Within HSE06, RbKAu$_2$SeS (Amm2) (+1% (001) biaxial strain) is found to have a calculated band gap of 2.86 eV. PdNiSi$_4$ (R$\bar{3}$m) was studied in OFR2, where its volume equals 14.5 Å³/atom. Ga$_5$AlP$_3$Sb$_3$ (P3m1) was studied in GGA-PBEsol, where its lowest optical phonon at the zone centre (negative if imaginary) equals 32.66 cm⁻¹, its mean lattice thermal conductivity at 300 K equals 13.29 W/(m K), its lattice thermal conductivity across the c axis at 300 K equals 16.45 W/(m K) and its mean lattice thermal conductivity at 300 K with a single isotope of each element equals 13.50 W/(m K). SrCu$_4$Sb$_2$ (R$\bar{3}$m) was studied in HSE06, where its density of states within about 0.2 eV of the Fermi level equals 0.158 states/eV per atom. SrMgZnIn$_2$ (I$\bar{4}$m2) was studied in MACE-MPA-0 (machine-learned potential) (remark: without LO-TO splitting), where its highest zone-center phonon frequency equals 189 cm-1. NbWSi$_2$C$_4$ (P3m1) was studied in r²SCAN, where its lowest optical phonon at the zone centre (negative if imaginary) equals 88.12 cm⁻¹. Within r²SCAN, RbPtO$_6$Br (P312) (lattice fixed to that of RbPtO$_6$I) (remark: without LO-TO splitting) is found to have a highest zone-center phonon frequency of 669 cm-1. Within r2SCAN+SOC, LaAg$_2$Al$_2$ (I4/mmm) is found to have a formation energy of -0.38 eV/atom. Within GGA-PBEsol, Mg$_2$AlNO$_2$ (Cmc2$_1$) is found to have a mean electron effective mass of 0.30 m_e. Ti$_4$WCu$_3$ (P4/mmm) (lattice fixed to that of Ti$_4$WZn$_3$) was studied in TPSS, where its net magnetic moment equals 0.26 μB/atom. Li$_2$AgZn (P4/mmm) (P = 6 GPa) was studied in HISS, where its volume equals 13.9 Å³/atom. Within LDA, BaSrO4 (Pmmm) (1 + 1 superlattice) is found to have a static dielectric constant of 11.0.